{"formula": "(101) surface of α-cristobalite SiO2 with 4.9 Q³ silanols/nm²", "case": "band of the bend of OH bonded to Si (mixed with the Si-O stretch of OH bonded to Si; motion of the slab's own bonds; the higher in wavenumber of 2 such; one mode per cell) at the reacting site after the step Mg-O-H* + HfCl4 → Mg-O-HfCl3* + HCl (earlier: MgCp2 binds at O-H and loses Cp as CpH, then H2O replaces the grafted group's Cp with OH, releasing CpH), 1.6 nm² supercell", "xc": "r2SCAN+rVV10", "remark": "not checked against measurements; the product may have lower forms", "infrared band strength per cell for out-of-plane polarisation [km/mol]": 37}